[ωB97M-V//ωB97X-D3(BJ)] gas-phase dissociation SbH2Ph⁻ → SbHPh⁻ + H (remark: not checked against measurements; the ion is at best metastable): dissociation energy at 0 K = 0.90 eV
[ωB97M-V//ωB97X-D3(BJ)] the gas-phase dissociation ZrF4(SMe2)⁻ (in loosely held pieces) → ZrF4⁻ + Me2S (remark: not checked against measurements): dissociation energy at 0 K = 0.78 eV
[ωB97M-V//ωB97X-D3(BJ)] gas-phase dissociation InH2(NHtBu)⁺ → InH2⁺ + NHtBu (remark: not checked against measurements): dissociation energy at 0 K = 2.04 eV
[ωB97M-V//ωB97X-D3(BJ)] gas-phase dissociation RuCpCl(CO)⁺ → RuCl(CO) + Cp⁺ (remark: not checked against measurements; a ground state's spin is unsure): dissociation energy at 0 K = 4.50 eV